Computed values

[CCSD(T)//ωB97X-D3(BJ)] gas-phase dissociation HCOOMe → CH3OCO + H, parent molecule: methyl formate (remark: not checked against measurements): bond dissociation energy (BDE) at 0 K = 4.22 eV
[PBE0-D3(BJ)//ωB97X-D3(BJ)] splitting of a free VO(OH)2 molecule into neutral V(OH)2 and O fragments (remark: not checked against measurements): bond dissociation energy (BDE) at 0 K = 5.73 eV
[B2GP-PLYP-D3(BJ)//ωB97X-D3(BJ)] splitting of a free InClI molecule into neutral InCl and I fragments (remark: not checked against measurements): bond dissociation energy (BDE) at 0 K = 0.84 eV
[PBE0-D3(BJ)//ωB97X-D3(BJ)] gas-phase dissociation InMe2I → InMe2 + I (remark: not checked against measurements): bond dissociation energy (BDE) at 0 K = 3.19 eV
[ωB97M-V//ωB97X-D3(BJ)] gas-phase dissociation MgH(NEtMe) → Mg(NEtMe) + H (remark: not checked against measurements): bond dissociation energy (BDE) at 0 K = 3.11 eV
[PBE0-D3(BJ)//ωB97X-D3(BJ)] dissociation of gaseous WOCl4(OH2) into WOCl4 and H2O (remark: not checked against measurements): bond dissociation energy (BDE) at 0 K = 0.57 eV
[PBE0-D3(BJ)//ωB97X-D3(BJ)] gas-phase dissociation CF3CF=CH2 → CF3 + CH2=CF, parent molecule: 2,3,3,3-tetrafluoropropene (remark: not checked against measurements): bond dissociation energy (BDE) at 0 K = 4.39 eV
[r²SCAN-D4//ωB97X-D3(BJ)] dissociation of gaseous Rh(SiH3)(CO)4 into Rh(CO)4 and SiH3 (remark: not checked against measurements): bond dissociation energy (BDE) at 0 K = 2.54 eV
[CCSD(T)//ωB97X-D3(BJ)] gas-phase dissociation In(allyl)Me → In(allyl) + CH3 (remark: not checked against measurements; a structure keeps a stray imaginary mode): bond dissociation energy (BDE) at 0 K = 0.79 eV
[B2GP-PLYP-D3(BJ)//ωB97X-D3(BJ)] gas-phase dissociation SnMe2(NMe2) → SnMe2 + NMe2 (remark: not checked against measurements): bond dissociation energy (BDE) at 0 K = 1.58 eV
[B2GP-PLYP-D3(BJ)//ωB97X-D3(BJ)] the gas-phase dissociation W(CO)4(PF3) → W(CO)3(PF3) + CO (remark: not checked against measurements): bond dissociation energy (BDE) at 0 K = 2.04 eV
[r²SCAN-D4//ωB97X-D3(BJ)] gas-phase dissociation AlEtCl → AlEt + Cl (remark: not checked against measurements): bond dissociation energy (BDE) at 0 K = 4.00 eV